Computed values

Calculations on a free-standing (110) slab of tetragonal (P42/nmc) ZrO2 with 7 cation layers (indices based on a 3.6 × 3.6 × 5.2 Å unit cell, bare surfaces) with one-shot HSE06 on r²SCAN+rVV10 orbitals and geometries (remark: not checked against measurements) yield an E(parent bulk) − E(monoclinic P21/c bulk) of 96.6 meV per cation.
Calculations on a free-standing (110) slab of tetragonal (P42/nmc) HfO2 with 8 cation layers (top and bottom surfaces each with 2 H2O added per 26 Å², Miller indices of the 3.6 × 3.6 × 5.2 Å cell) with PBEsol on r²SCAN+rVV10 geometries (remark: not checked against measurements) yield an E(parent bulk) − E(monoclinic P21/c bulk) of 134.8 meV per cation.
With PBEsol on r²SCAN+rVV10 geometries, we obtain for a free-standing (011) film of 8 cation layers cut from polar orthorhombic (Pca21) Hf0.5Zr0.5O2 (polar axis c, Hf and Zr in alternate planes, with 4 H2O taken up on each face per 37 Å² cell) (remark: not checked against measurements) an E(parent bulk) − E(monoclinic P21/c bulk) of 55.2 meV per cation.